Q: What does r²SCAN + Landauer transport give for P at the Σ13 (431)[-111] symmetric tilt grain boundary in bcc Mo (substituting for Mo, 3.95 solute atoms per nm²) (remark: this method missed its lab check on pure metals' clean boundaries; the solute changed the boundary's structure; may not be converged)?
A: The specific resistance added to the clean boundary's is 0.151 fΩ m², the specific resistance is 0.961 fΩ m², the mean electron reflection probability is 53.2 % and the Landauer conductance per area is 0.5534 ×10¹⁵ S/m².